Calculated properties

Compound & Symmetry & Theory & Result \\
\hline
MnTlCs2Cl6 & Fm-3m, cubic & r2SCAN+rVV10 & shear modulus 12 GPa; E 32 GPa \\
CsV3Se3 & P21/m & r2SCAN+rVV10 & atomic volume 24.6 Å^3/atom \\